Computed values

With PBEsol, we obtain for an As_O center (next to 2 Ge and 1 Sn) in ordered Sn0.5Ge0.5O2 in Cmmm (sublattice concentration 1/16) a substitution energy E_sub of 6.4 eV.
Calculations on a (100) film of Cu8Al (about 8 Å thick ({110} on the underlying cubic axes), with Co for the outermost Cu) with SOGGA yield a net magnetization of 0.5 μB/atom.
With r2SCAN+D3(BJ)-ATM+SOC, we obtain for a neutral Sr vacancy in SrMg2Pd in Cmcm (32-atom cell) a near-Fermi-level density of states (DOS, window half-width ≈ 0.4 eV) of 0.507 states/eV per atom.
Calculations on a Se_Cl center in Rb2GeCl4Br2 in I4/mmm (sublattice concentration 1/16) with r2SCAN yield a total spin moment per cell of 1 μ_B and a maximum site-projected spin moment of 0.521 μ_B.
With r2SCAN+SOC, we obtain for hafnium diantimonide in I4/mcm (remark: doubtful: it includes the strain energy of another functional's geometry) an enthalpy of formation of -0.5 eV per atom.
With PBEsol+DMFT, we obtain for V3SbRh12 in Im-3m a largest paramagnetic-state d-shell local moment at long times of 0.177 μ_B, a largest instantaneous d-electron local moment of 1.857 μ_B and a ratio of the quasiparticle effective mass to the band mass of 1.189.
With HSE06, we obtain for Fe substituting for Ni in BaNiGa2 in Cmcm (1 in 8) (remark: doubtful) a total spin moment per cell of 2.487 μ_B.
Calculations on RbCaCl3 in P4/mbm with r2SCAN yield a mean atomic volume of 30 A^3/atom.
With rVV10, we obtain for a sheet of Bi2Sb4Se3Te6 in Cm (1 layer) a theoretical minimum direct band gap of 0.936 eV.
With r2SCAN, we obtain for the Pd4Al(001) surface in P2_13 (t_film = 13.2 Å) a near-Fermi-level density of states (DOS, window half-width ≈ 0.2 eV) of 0.494 states/eV per atom.
With r2SCAN, we obtain for the FeCoNi3(010) surface in Cmcm (t_film = 17.3 Å) a net magnetization of 1.4 μB/atom.
Calculations on a Hg_Ag center in Ag2MnF6 in C2/m (sublattice concentration 1/6) with DD-r2SCANH yield a theoretical occupied-unoccupied gap of 2.348 eV, a total spin moment per cell of 10 μ_B and a maximum site-projected spin moment of 3.467 μ_B.
With PBEsol, we obtain for CdHgAs4 in F222 a mean atomic volume of 25 A^3/atom.
With HSE06, we obtain for a S_Sn⁰ center in a sheet of ZrSnS4 (36-site supercell) a height difference Δz between the highest and lowest atoms of 3.221 Å, a mean outward relaxation of the nearest neighbours around the defect of -0.030 Å and a largest displacement of a host atom of 0.296 Å.
With PBEsol, we obtain for InGa4N2As3 in R3m an enthalpy of formation of 0.0 eV per atom.
With r2SCAN, we obtain for a Ru_Fe center (site 1 of 2) in Fe4Ir7Ni in P-3m1 (Ru doping level: 6.25%) (remark: doubtful: differences from other cells or methods may come from unequal k-meshes, smearings or other settings) a total spin moment per cell of 44.08 μ_B.